Simulation summary

* Au on Ta's site in amorphous Ru50Ta50, mean over sites: r2SCAN (remark: a learned potential made the glass) Bader charge on the Au atom -0.88 e, Bader volume of Au 19.4 Å³, magnetic moment of Au 0.0 Bohr magnetons, distance between Au and the closest atom 2.68 angstrom
* Si at the Rh/TaN coincidence phase boundary, (111) plane of Rh against the N-terminated (0001) plane of WC-type TaN, one solute per 1.00 nm² of interface, lattice-matched at 16:13 surface cells with a 13.9° twist, mismatch strain of 1.5% and 1.5% taken up by TaN: PBEsol (remark: the same calculation in r2SCAN missed its lab check; an idealized interface, with no sites tried inside the TaN; the fracture surfaces are metastable) free-surface minus interface segregation energy per solute atom (Rice-Wang, negative = embrittling), with the solute on the Rh fracture surface -0.25 eV
* bare Mo(110), surface Mo atom (bonded to 10 Mo, and to O and C of the adsorbate; 0.1 Å above the adsorbate-free surface's top heavy atom) beside the adsorbed product of the step Cu(acac)2 → Cu(acac)* + acac*, coverage 0.89 per nm²: RPBE ΔSCF on r2SCAN+rVV10 geometries (remark: its lab check passed, but had no case like this; the product may have lower forms) binding energy E_b of the molybdenum 3d5/2 level with respect to the Fermi energy after calibration to one experimental line 227.89 eV, Mo 3d5/2 chemical shift referenced to the substrate's own Mo 3d5/2 line -0.01 eV
* BPSG with an atomic ratio B:P:Si = 3:2:14 (modeled as Si28B6P4O75), reaction Si-O + H2O → Si-OH + H-O of one molecule with one Si-O bond, breaking one 1.65 Å bond picked to give a low-energy product, where the target Si has 4 bonds to O and the outgoing O has 1 to P and 1 to Si, meeting at 137°: r2SCAN+rVV10 (remark: the glass is a bond-switching model) change in zero-point energy on forming the prereaction complex from the gas-phase molecule and the empty glass 0.12 eV, reaction-energy zero-point correction ΔZPE (free gas and pristine glass as reference) 0.10 eV
* a-InGaZnO4 (cooling rate 3 K/ps), Zn atom (neighbours O at 1.88, 1.91, 1.92 and 2.07 Å; nearest metal Zn at 2.89 Å; 2.64 Å from the defect) at an O vacancy (charge +1; the missing O was bonded to 1 In, 1 Ga and 2 Zn; nearest metals In at 1.7 Å, Ga at 2.0 Å, Zn at 2.3 Å, Zn at 2.6 Å and Ga at 3.5 Å): LAK on r2SCAN geometries (remark: not checked against measurements; a learned potential made the glass; the isotropic part lacks core polarization; this form is never the stable one in HSE06) Fermi contact term a_iso for ⁶⁷Zn -8.0 MHz, principal ⁶⁷Zn hyperfine coupling constant of smallest magnitude -7.0 MHz, intermediate-magnitude principal component of the zinc-67 hyperfine interaction -7.6 MHz, largest-magnitude principal value of the ⁶⁷Zn hyperfine tensor -9.4 MHz
* low quartz (SiO2), (S_O + Cu_i) complex, q = +1: r2SCAN Bader partial charge q on one oxygen atom lying 3.2 Å from the defect center -1.62 e, Bader partial charge q on one oxygen atom lying 3.3 Å from the defect center -1.62 e, Bader partial charge q on one oxygen atom lying 3.5 Å from the defect center -1.63 e, Bader partial charge q on one silicon atom lying 3.5 Å from the defect center 3.25 e, Bader partial charge q on one oxygen atom lying 3.6 Å from the defect center -1.62 e, Bader partial charge q on one oxygen atom lying 3.7 Å from the defect center -1.63 e
* Al-terminated Al3Ta(110) slab with Ti substituted at one Al site 4.0 Å below the surface: r2SCAN+rVV10 on rescaled rev-vdW-DF2 geometries (remark: the same calculation in rev-vdW-DF2 missed its lab check on pure metals) substitutional formation energy E_form (Ti supplied by solid titanium, Al removed to solid aluminum) 0.32 eV
* wurtzite ZnO with 4.17% Ca on the cation sublattice, fully relaxed, single Zn46Ca2O48 SQS: r2SCAN+rVV10 average AIM (Bader) charge of Zn 1.29 e, average AIM (Bader) charge of Ca 1.54 e, average AIM (Bader) charge of O -1.30 e
* gas-phase reaction GeH3(NEt2) → GeH2 + HNEt2: transition-state theory on PBE0-D3(BJ) (remark: not checked against measurements) log10 of the HPL rate constant k∞ in s⁻¹ at 200 °C -9.3, log10 of the HPL rate constant k∞ in s⁻¹ at 300 °C -5.3, log10 of the HPL rate constant k∞ in s⁻¹ at 400 °C -2.5
* LaB6 (space group Pm-3m), after r2SCAN structural relaxation: r2SCAN + SOC + Boltzmann transport with a constant mean free path (remark: the same calculation in r2SCAN missed its lab check) apparent carrier density 1/(e·abs(⟨R_H⟩)) at 295 K 4.21 ×10²² cm⁻³, Hall mobility per nanometre of carrier mean free path (T = 295 K) 0.899 cm² V⁻¹ s⁻¹
* CoSi2/N/CoSi2 stack (fluorite (111) leads, both Si-terminated, 11.4 N atoms/nm²), bottom layer first, close-packed rows kept parallel, leads in twinned orientation: RPBE (remark: the same calculation in r2SCAN missed its lab check; an idealized interface; a lower structure may exist) work of separation W_sep at the weakest plane 1.60 J/m2
* alpha-Al2O3 (space group R-3c), Er_Al defect, neutral defects, 1 × 10²⁰ cm⁻³, 300 K, RTA: PBEsol (partly with r2SCAN force constants) + T-matrix and Boltzmann transport (remark: the same calculation in r2SCAN missed its lab check; may not be converged in the phonon mesh) phonon frequency at 50% thermal conductivity accumulation 5.4 THz, phonon mean-free-path threshold below which 50% of heat conduction occurs 26 nm